{"compound": "Cs2Ag2ZnHgSe4", "space_group": "#21", "method": "DFT-HSE06", "remark": "doubtful: the cell and its end members may not have kept one structure", "energy of mixing from CsAgHgSe2 and CsAgZnSe2 in the I-4m2 structure [meV/atom]": -8.403}